Calculated properties

Sc6Bi3As2Te (C2/m)
functional: r2SCAN meta-GGA
ε_1 at 633 nm: 9.8
imaginary part of the dielectric function at 633 nm: 12